Simulation summary

Within HISS, L12 Ni$_{3}$Fe (Pm$\bar{3}$m, No. 221) is found to have a theoretical E$_{gap}$ of 0.00 eV.
Within PBEsol, SnSi$_{4}$ (I$\bar{4}$m2, No. 119) (lattice fixed to that of GeSi$_{4}$) is found to have a theoretical E$_{gap}$ of 0.00 eV.
Ba$_{4}$SnSiS$_{8}$ (Pm, No. 6) was studied in HSE06, where its theoretical E$_{gap}$ equals 3.53 eV.
SnPtO$_{4}$ (Cmmm, No. 65) was studied in HSE06, where its theoretical E$_{gap}$ equals 1.41 eV.
Within r²SCAN+rVV10, AlB$_{4}$N$_{5}$ (R3m, No. 160) (under biaxial strain of +1% in the (0001) plane) is found to have a theoretical E$_{gap}$ of 3.59 eV.
Ti3Ir2Pt (P4/mmm) was studied in AM05, where its theoretical E$_{gap}$ equals 0.00 eV.
SrY2F8 (C2/m) was studied in HISS, where its theoretical E$_{gap}$ equals 10.57 eV.
ZrSn$_{2}$S$_{5}$Se (Cm, No. 8) was studied in HSE06, where its theoretical E$_{gap}$ equals 1.21 eV.